Formula & Space group & System & experiment & Functional & Remark & Result \\
\hline
HfSnSSe$_{3}$ & - & neutral vacancy on the Se sublattice (site 2 of 3) in a sheet, 24-site supercell & - & HSE06 & - & theoretical widest gap near the Fermi level 1.467 eV; theoretical gap between filled and empty levels 1.467 eV \\
orthorhombic CaZrO3 & Pnma & - & - & DD-r2SCANH & - & theoretical widest gap near the Fermi level 6.694 eV; theoretical gap between filled and empty levels 6.694 eV \\
ordered In$_{0.5}$Al$_{0.5}$Sb & Pm, No. 6 & - & - & GGA-PBEsol & - & theoretical widest gap near the Fermi level 0.500 eV; theoretical gap between filled and empty levels 0.500 eV \\
CrGaB$_{2}$O$_{6}$ & R$\bar{3}$, No. 148 & neutral vacancy on the Ga sublattice, 40-site supercell & - & GW (G0W0 from r2SCAN) & doubtful & theoretical widest gap near the Fermi level 1.810 eV \\
cadmium sulfide CdS & Pmmn, No. 59 & S-site Se (site 1 of 2), 1 out of 12 & undoped CdS (phase not stated): band gap 2.4 eV (bulk crystal) & sX-LDA & - & theoretical widest gap near the Fermi level 1.697 eV; theoretical gap between filled and empty levels 1.697 eV \\
potassium indium oxide KInO$_{2}$ & R$\bar{3}$m, No. 166 & - & - & LAK & - & theoretical widest gap near the Fermi level 3.050 eV; theoretical gap between filled and empty levels 3.050 eV \\
potassium gold hydride KAuH$_{3}$ & I4/mmm, No. 139 & K-site Rb, 1 out of 8 & - & GGA-PBEsol & - & theoretical widest gap near the Fermi level 1.096 eV; theoretical gap between filled and empty levels 1.096 eV \\
magnesium cadmium mercury sulfide Mg$_{2}$Cd$_{3}$HgS$_{6}$ & Cm, No. 8 & S-site Bi (next to 3 Cd and 1 Mg), 1 out of 18 & - & BEEF-vdW & - & theoretical widest gap near the Fermi level 0.319 eV; theoretical gap between filled and empty levels 0.000 eV \\
BaCoSe$_{2}$O$_{8}$ & R$\bar{3}$, No. 148 & neutral F interstitial, 36-site supercell & - & DD-RSH-CAM & doubtful & theoretical widest gap near the Fermi level 4.637 eV \\
ordered Cd$_{0.2}$Hg$_{0.6}$Zn$_{0.2}$Se & Imm2, No. 44 & neutral vacancy on the Hg sublattice (site 1 of 3), 30-site supercell & - & r²SCAN & - & theoretical widest gap near the Fermi level 0.408 eV; theoretical gap between filled and empty levels 0.000 eV \\
scandium silver tin sulfide ScAgSnS$_{4}$ & Imma, No. 74 & - & - & HSE06 & - & theoretical widest gap near the Fermi level 0.925 eV; theoretical gap between filled and empty levels 0.925 eV \\
In2Ga3P4As & Cm & neutral In vacancy (next to 3 As and 1 P), 30-atom cell & - & r²SCAN & doubtful & theoretical widest gap near the Fermi level 0.279 eV \\